Ga₂PAs (Pm, #6), Pm configuration, 44% heteroatomic pairs
functional: DFT (PBE)
energy difference ΔE with respect to the Pm arrangement having 56% dissimilar-atom pairs: 2.317 meV/atom

SnSiGe₂ (Pm, #6)
functional: GFN1-xTB (tight binding)
energy difference ΔE with respect to the Pm arrangement having 56% dissimilar-atom pairs: -1.806 meV/atom